[HSE06 + spin-orbit coupling] trigonal CaAlSiH (P3m1, No. 156), mobile holes (h⁺): peak relaxation-time-normalized power factor at room temperature = 5.4 ×10¹⁰ W/(m K² s), peak relaxation-time-normalized power factor at 600 K = 21 ×10¹⁰ W/(m K² s), peak relaxation-time-normalized power factor at 900 K = 48 ×10¹⁰ W/(m K² s)